1. the reaction CHOH* → CH* + OH* on Si-terminated hexagonal MoSi2(10-11): rev-vdW-DF2 C-O distance in the transition state (breaking bond) 1.84 Å, magnitude of the transition state's imaginary frequency (rigid slab) 324 cm-1, net Bader charge on the adsorbate in the transition state -1.38 e, zero-point correction to the forward barrier -0.06 eV
2. a-Si₃N₄ with 4.3 NH₂/nm² and 4.3 NH/nm², reaction MoOF4 → MoOF3* + F* at a full inhibitor layer of acetylacetone (enol) (bound by Hacac + NH2* → C5H7O2* + NH3; 3.4 per nm²), less one molecule per cell,, 1.16 nm² periodic slab, gas held at 10 Pa: transition-state theory on HSE06-D3(BJ)//r²SCAN+rVV10 (remark: not checked against measurements; an unconfirmed saddle; its edge-sharing tetrahedra may be unusually reactive; one patch of a glass that a learned potential made; other bonds change too; the slab has a lower form; with estimated vibrations) log10 of the net rate per site in s⁻¹, ignoring competing reactions (250 °C) -12.1, log10 of the net rate per site in s⁻¹, ignoring competing reactions (400 °C) -9.9, log10 of the net rate per site in s⁻¹, ignoring competing reactions (550 °C) -8.5
3. CH₂CH(a) → CH₂(a) + CH(a) on the molybdenum (321) surface: rev-vdW-DF2 (remark: not checked against measurements) reaction energy (each species adsorbed separately) -0.09 eV
4. gaseous NbCp(CO)3: ωB97X-D3(BJ) dipole moment 3.95 D
5. oxygen vacancy near the a-HfO₂/a-InGa₃Zn₂O₈ interface, a-InGa₃Zn₂O₈ side, 6.3 Å from interface 1, local coordination 2 Ga + 1 In: DFT-HSE06 (remark: one site in one model; the glass itself may hold the carrier; a nearby site is lower; a lower state of another sort isn't counted; a lower structure may be missing; this method missed its lab check) transition level above valence band of amorphous InGa3Zn2O8 (+2/0) 2.04 eV, transition level below conduction band of amorphous InGa3Zn2O8 (+2/0) 0.82 eV, transition level above valence band of amorphous HfO2 (+2/0) 1.67 eV, transition level below conduction band of amorphous HfO2 (+2/0) 3.88 eV
6. fluorosilicate glass (SiOF) with 7% F (modelled as Si36F8O68), one triplet O2 molecule, at one cell's lowest site, centred 3 Å from the nearest atom of the undisturbed glass, closest contact O to O 3.08 Å: rev-vdW-DF2 on r²SCAN+rVV10 geometries (remark: not checked against measurements; the glass is a bond-switching model; the search can miss sites where the gas takes an electron or reacts) solution energy (from the free gas, negative if bound) -0.22 eV
7. free-standing monolayer 1T-PtSe₂ with one Pt vacancy and one adsorbed Ru atom: RPBE on r²SCAN+rVV10 geometries (remark: not checked against measurements; a trap on the path costs more to leave; from below, a trap on the path costs more to leave; assumes that the spin changes freely) barrier to pass through the sheet from where it lands (from above) 1.16 eV, barrier to pass through the sheet from where it lands (from below) 3.50 eV
8. Mn-doped Σ5 (310)[001] symmetric tilt grain boundary in fcc Cu, dopant on Cu site, 4.95 dopant atoms/nm²: LDA + Landauer transport (remark: the same calculation in r2SCAN missed its lab check on pure metals' clean boundaries; the functionals differ widely on the added resistance; what a magnetic solute adds depends strongly on the functional; may not be converged) specific resistance of one spin channel alone (spin up) 0.350 fΩ m², specific resistance of one spin channel alone (spin down) 0.711 fΩ m²
9. V₂P (Pnma), DFT-r2SCAN optimised structure, b0 < a0 < c0: PBEsol + Boltzmann transport with a constant mean free path (remark: the same calculation in r2SCAN missed its lab check) apparent carrier density from the size of the mean Hall coefficient at 295 K 7.82 ×10²² cm⁻³, Hall mobility at 295 K per nm of mean free path 0.675 cm²/(V s)
10. isolated F⁰–Cr⁰ atom pair, most stable electronic state found within the spin-unrestricted approach: scalar-relativistic CCSD(T) (remark: unlike r2SCAN's) net number of unpaired spins (1.1 Å apart) 1
11. the gas-phase ion-pair formation e⁻ + SBr2 → SBr⁺ + Br⁻ + e⁻: r²SCAN-D4//ωB97X-D3(BJ) (remark: not checked against measurements) thermochemical threshold energy at 0 K 8.00 eV
12. gas-phase dissociative electron attachment e⁻ + SiCl3(OSiMe3) → SiCl3⁻ + OSiMe3: B2GP-PLYP-D3(BJ)//ωB97X-D3(BJ) (remark: not checked against measurements) thermochemical threshold energy at 0 K 3.09 eV
13. α-GaN, As substitutional on Ga, most favourable atomic arrangement for each defect charge: DFT-HSE06 (remark: not checked against measurements) lowest principal value of the elastic dipole (positive if it expands the crystal) (charge +2, Fermi level at the valence band top) -2.9 eV, middle principal value of the elastic dipole (positive if it expands the crystal) (charge +2, Fermi level at the valence band top) 2.1 eV, highest principal value of the elastic dipole (positive if it expands the crystal) (charge +2, Fermi level at the valence band top) 2.1 eV
14. Ge–H oxidation reaction between the germanium model cluster GeH(GeH₃)₂-H and H₂O₂ in water, 1 further explicit water, etchant at 1 mol/L, one-step oxidation: ωB97M-V/C-PCM//B3LYP-D4 (remark: this method missed its lab check; B3LYP-D4 and ωB97M-V disagree, so the saddle may be misplaced; probably too high, as this functional overestimates saddles with a long O-O bond; ωB97M-V's barriers for Ge and SiGe are far above those from measured etch rates) Gibbs energy barrier at 25 °C (largest rise from the reactants or any minimum reached first) 176.8 kJ/mol, log10 of the Eyring rate per bond in s⁻¹ (25 °C, 1 mol/L of etchant) -18.2
15. a-Al₂O₃ (7.2 OH/nm²), reaction O-H* + Mo(NMe2)4 → O-Mo(NMe2)3* + HNMe2 (Mo(NMe2)4 = tetrakis(dimethylamido)molybdenum) at a full inhibitor layer of (dimethylamino)trimethylsilane (bound by SiMe3(NMe2) + H* → SiC3H9* + C2H7N; 2.7 per nm²), 1.11 nm² periodic slab, gas held at 10 Pa: transition-state theory on rev-vdW-DF2//r²SCAN+rVV10 (remark: not checked against measurements; one patch of a glass that a learned potential made; the slab has a lower form; with estimated vibrations) log10 of the net rate per site in s⁻¹, ignoring competing reactions (150 °C) -30.4, log10 of the net rate per site in s⁻¹, ignoring competing reactions (250 °C) -25.6, log10 of the net rate per site in s⁻¹, ignoring competing reactions (350 °C) -22.3
16. silicon (space group Fd-3m) substitutionally doped with nitrogen to 9.2×10²⁰ atoms/cm³ (1.85 atomic percent), periodic dopant array, charge state q = 0, cell fixed to the undoped r2SCAN lattice, local symmetry 3m, no SOC: LAK on r²SCAN geometries (remark: not checked against measurements; another form is close in energy, and other methods may prefer it) share of the conduction band edge on N 2.7 %, spin splitting of the conduction band edge (minority minus majority) 0.127 eV
17. second transition state in the aqueous cleavage of the Si-N bond of Si(NHSiH3)2F-NHSiH3 (a cluster model of silicon nitride) by HO2⁻ (keeping its O-O bond), 3 further explicit waters, etchant at 1 mol/L, associative path; at this point: H transfer: ωB97M-V/SMD//B3LYP-D4 Si-N Wiberg bond order (bond to the leaving group) 0.55, intrinsic atomic orbital charge on the central Si 1.78 e, intrinsic atomic orbital charge on the leaving N -1.05 e
18. Pca2_1 HfO₂ (101) slab in vacuum (8 cation layers), c as the polar axis, uptake of 3 H₂O per surface plus transfer of 1 H⁺ from the positive to the negative surface, cell area 36 Å²: r²SCAN+rVV10 (remark: not checked against measurements) change from the bulk in the spacing between cation layers 7 and 8 (counted from the polarization's positive face) -2.0 %
19. aqueous conversion of [CeCl(OH)(H2O)6]⁺ (dodecahedral, doublet) to [CeCl(OH)(H2O)4]⁺ (octahedral, doublet), equation balanced using liquid H2O: r²SCAN-D4/SMD//B3LYP-D4 with no outer waters (remark: not checked against measurements; Ce's f orbital was held fixed, which can move it by several kJ/mol) standard Gibbs energy change at 25 °C 13.9 kJ/mol
20. gaseous AlH2(OtBu), name: (tert-butoxo)dihydridoaluminium: B2GP-PLYP-D3(BJ)//ωB97X-D3(BJ) (remark: not checked against measurements; the ion is at best metastable) adiabatic electron affinity 0.02 eV, anion vertical detachment energy 0.85 eV
21. otherwise H-saturated Si(001)(2×1), reaction BH2* + H* → BH* + H2(g) (elimination from an adsorbed fragment; the group's H leaves with the other site's H) at the two atoms of one dimer (Si-BH2 and Si-H), lateral cell area of 2.36 nm²: rev-vdW-DF2//r²SCAN+rVV10 (remark: not checked against measurements) activation barrier 2.52 eV
22. amorphous In-Ga-Zn oxide (In:Ga:Zn = 1:3:2), Zn atom (bonded to 4 O; 2.77 Å from the defect) at an O vacancy holding one H (charge -1; as H on metal; the missing O was bonded to 1 Ga and 3 Zn; nearest metals Ga at 1.6 Å, Zn at 1.6 Å, Ga at 2.0 Å, Ga at 3.2 Å and Ga at 3.3 Å): DFT-r2SCAN (remark: not checked against measurements; a learned potential made the glass; it may ionize in a larger cell; metals trap two of the electrons, and in HSE06 such forms are almost never as stable as charge +1; without the cell's charged background, about 0.2 eV higher per unit of positive charge; with the core hole its sign may differ) initial-state Zn 1s binding-energy shift (relative to its element's mean in the defect-free film) 0.56 eV, initial-state Zn 1s binding-energy shift (relative to the same atom without the defect) 0.02 eV
23. gas-phase dissociative ionization e⁻ + SiF4(NHMe2) → SiF3(NHMe2)⁺ + F + 2 e⁻: r²SCAN-D4//ωB97X-D3(BJ) (remark: not checked against measurements) thermochemical threshold energy at 0 K 11.83 eV
24. dissociation of adsorbed CH₃CO into adsorbed CH₃C and O on W(110): harmonic transition-state theory on rev-vdW-DF2 (remark: this method missed its lab check on barriers) log10 of the forward rate constant in s⁻¹ (200 °C) 11.8, log10 of the forward rate constant in s⁻¹ (300 °C) 12.1, log10 of the forward rate constant in s⁻¹ (400 °C) 12.3, log10 of the backward rate constant in s⁻¹ (300 °C, per site at unit coverages) -4.7
25. rhombohedral YOF (R-3m), interstitial As: r²SCAN with HSE06 band edges (remark: a lower state may be missing; the guest may have taken a host atom's site; the host's gap may be too narrow) transition level above valence band (-1/-3) 4.27 eV, transition level below conduction band (-1/-3) 2.37 eV
26. isolated Tc⁰–Ir⁰ atom pair, lowest state found, referenced to the free atoms: scalar-relativistic CCSD(T) (remark: not checked against measurements; lacks spin-orbit coupling, which matters here) interaction energy (1.1 Å apart) 143.9 eV, interaction energy (1.2 Å apart) 86.20 eV, interaction energy (1.3 Å apart) 50.52 eV, interaction energy (1.4 Å apart) 28.59 eV, interaction energy (1.5 Å apart) 15.20 eV, interaction energy (1.6 Å apart) 7.154 eV
27. AlNi (Pm-3m), [010]-oriented step edge on the aluminum-terminated (100) face, (501) vicinal model, 14.3 Å terrace width, non-reconstructed one-layer step, energetically preferred edge termination in PBEsol halfway between the chemical potential limits, 8-coordinate Al as its lowest-coordinated atom, aluminum deficiency of 0.5 atoms per edge repeat referenced to crystal and terraces: RPBE on rescaled PBEsol geometries (remark: such dipoles came out smaller than the few measured ones) step dipole moment per period (positive if it lowers the work function) -0.148 D
28. gas-phase dissociative electron attachment e⁻ + Sn(NMe2) → Sn + NMe2⁻: B2GP-PLYP-D3(BJ)//ωB97X-D3(BJ) (remark: not checked against measurements; an atom's spin-orbit lowering may be too small) thermochemical threshold energy at 0 K 2.15 eV
29. TiN(100) + 2.8 H/nm² (adsorbed on the bare surface), A = 0.71 nm² per surface cell: r²SCAN+rVV10 (remark: from a provisional projection) mean ICOHP of the intact back bonds to N before the modification (surface Ti bonded to 1 H of the added atoms) -3.52 eV, mean ICOHP of the intact back bonds to N after the modification (surface Ti bonded to 1 H of the added atoms) -3.05 eV
30. zinc-blende Ge₀.₅Si₀.₅, B in an interstitial position, ordered structure, +1 charge state, defect concentration 1×10²⁰ cm⁻³, electron-phonon scattering neglected: PBEsol (partly with r²SCAN force constants) + T-matrix and Boltzmann transport (remark: the same calculation in r2SCAN missed its lab check on dopants that give free carriers; from a small supercell, whose images affect the defect strongly; the real, disordered material conducts heat much less well) mean phonon-defect scattering rate (0.5 THz) 0.0026 ns⁻¹, mean phonon-defect scattering rate (1 THz) 0.062 ns⁻¹, mean phonon-defect scattering rate (1.5 THz) 0.52 ns⁻¹, mean phonon-defect scattering rate (2 THz) 5.1 ns⁻¹, mean phonon-defect scattering rate (3 THz) 62 ns⁻¹, mean phonon-defect scattering rate (4 THz) 86 ns⁻¹
31. homogeneous gas reaction in which Mo(CO)₅ oxidatively adds HI to afford MoHI(CO)₅: ωB97M-V//ωB97X-D3(BJ) Eckart tunneling factor at the highest transition state (100 °C) 1, Eckart tunneling factor at the highest transition state (200 °C) 1, Eckart tunneling factor at the highest transition state (300 °C) 1, Eckart tunneling factor at the highest transition state (400 °C) 1
32. low-density a-InGaZnO₄ model with ρ = 5.53 g·cm⁻³, Ga atom (bonded to 4 O; 2.71 Å from the defect) at an O vacancy holding two H (charge +2; as one H on metal and a hydroxyl; the missing O was bonded to 1 In, 1 Ga and 1 Zn; nearest metals Zn at 1.9 Å, In at 2.1 Å, Ga at 2.7 Å, Zn at 3.4 Å and Zn at 3.4 Å): LAK on r²SCAN geometries (remark: such values missed their lab check; a learned potential made the glass) quadrupole coupling C_Q of ⁷¹Ga 21.3 MHz